First-principles data

Compound, Space group, System, Functional, Result
tetragonal La₂YAlO₆, No. 123, on the lattice of La2RuAlO6, DFT-PBEsol, ⟨dNN⟩ 2.016 Å; average distance from the Y site to its 6 nearest neighbors 1.986 Å
monoclinic Pb₃Si₄C₅Ge₂, No. 8, on the lattice of Sn3Si4C5Ge2, DFT-PBEsol, ⟨dNN⟩ 2.028 Å; mean radius of the first coordination shell around the lead site 2.439 Å
Ga2Al3P5, C2, on the lattice of Ga2Al3As5, DFT-PBEsol, ⟨dNN⟩ 2.454 Å; average distance from the P site to its 4 nearest neighbors 2.455 Å
PbGa₂Te₄, -, 2D sheet, DFT-PBEsol, ⟨dNN⟩ 2.858 Å; separation of the outermost nuclei along the surface normal 10.51 Å; lattice constant a 4.088 Å; average distance from the Ga site to its 6 nearest neighbors 2.856 Å